When the reaction O-H* + Ru(tmm)(CO)3 → O-Ru(CO)3(tmm·H)* (Ru(tmm)(CO)3 = tricarbonyl(trimethylenemethane)ruthenium) on a-TiO2 slab with 4.1 surface OH per nm² (1.46 nm² supercell, gas pressure 10 Pa) is calculated with transition-state theory on HSE06-D3(BJ)//r2SCAN+rVV10 (remark: r2SCAN+rVV10 missed its lab check on sticking probabilities; one patch of a glass that a learned potential made; the product can fall back, so it assumes a further step that takes 1 s), the log10 of the site-normalized net reaction rate in s⁻¹ at 150 °C, with competing channels neglected is -4.1, the log10 of the site-normalized net reaction rate in s⁻¹ at 250 °C, with competing channels neglected is -3.5, the log10 of the site-normalized net reaction rate in s⁻¹ at 350 °C, with competing channels neglected is -4.6 and the log10 of the site-normalized net reaction rate in s⁻¹ at 450 °C, with competing channels neglected is -5.9. When the bound Cl–vacancy pair, with the vacancy on the Al site, in cubic Co-Al compound CoAl in Pm-3m, cubic (Cl coordinated by 8 Co and 1 Al, vacancy formation energy included, Cl referenced to Cl2 gas and removed Al to elemental Al) is calculated with RPBE on rescaled r2SCAN geometries (remark: not checked against measurements; run without spin, though r2SCAN would give the crystal moments), the E_sol (no ZPE) is 5.04 eV and the E_sol incl. r2SCAN ZPE is 5.06 eV. When a surface O atom (bonded to H and Al, and to B of the adsorbate; 0.1 Å below the adsorbate-free surface's top heavy atom) beside intact adsorbed BCl3 on amorphous Al2O3 surface with OH at an areal density of 7.2 nm⁻² (surface concentration Γ = 0.90 nm⁻²) is calculated with HSE06 ΔSCF on r2SCAN+rVV10 geometries (remark: its lab check passed, but had no case like this; one small patch, and a learned potential made the glass; the surface is metastable, as it has a lower form; a bond of the surface opens), the O 1s core-electron binding energy (CEBE) from the adsorbate-free substrate's vacuum level on a scale anchored to one measured line is 538.82 eV and the ΔBE(O 1s) vs. the substrate peak is 2.83 eV. When a gain peak (mostly the O-H stretch of OH bonded to Si) in the infrared difference spectrum (after less before, reacting groups only, field normal to the surface, 20 cm-1 line width) of the step O-H* + O-SiMe2(NMe2)* → (O)2SiMe2* + HNMe2 (earlier: SiMe2(NMe2)2 binds at O-H and loses NMe2 as HNMe2) on amorphous SiO2 with 4.1 OH per nm² (1.5 nm² cell) is calculated with r2SCAN+rVV10 (remark: such values missed their lab check in r2SCAN+rVV10; one small patch, and a learned potential made the glass; the product may have lower forms), the harmonic frequency ω is 3841 cm^-1. When the Langmuir–Hinshelwood step Zn(C₂H₅)* + IrCl₃* → Zn(C₂H₅)Cl* + IrCl₂* on Ir(111) is calculated with harmonic transition-state theory on RPBE//rev-vdW-DF2, the log10 of the forward rate constant in s⁻¹ at 200 °C, per site at unit coverages is 2.3, the log10 of the forward rate constant in s⁻¹ at 300 °C, per site at unit coverages is 4.1 and the log10 of the forward rate constant in s⁻¹ at 400 °C, per site at unit coverages is 5.4. We ran LAK on orthorhombic Rh-Bi compound RhBi3 in Pnma, orthorhombic (r²SCAN geometry, b < a < c setting) (remark: without dispersion, so weakly bound layers or chains may lie too far apart) and found that its G/A (ballistic) across (111) is 0.383 ×10¹⁵ S/m². When the Ir vacancy on Ir/Si-terminated MnP-type IrSi(010) (ideal cut) is calculated with r2SCAN (remark: not checked against measurements; the perfect crystal would probably distort at 0 K; this ideal face wouldn't be stable in equilibrium; the crystal distorts easily, so it may depend on the cell; may not be converged with the cell's size), the E_f,eff (300 °C, stoichiometric bulk reference) is 0.74 eV. When the gas-phase reaction TiCl3(OSiH3) → TiCl2(OSiH3) + Cl is calculated with a collision-limit estimate on CCSD(T)//PBE0-D3(BJ) (remark: not checked against measurements), the log10 of the upper limit to the high-pressure-limit rate constant (s⁻¹) at 200 °C is -24.4, the log10 of the upper limit to the high-pressure-limit rate constant (s⁻¹) at 300 °C is -17.0 and the log10 of the upper limit to the high-pressure-limit rate constant (s⁻¹) at 400 °C is -11.8.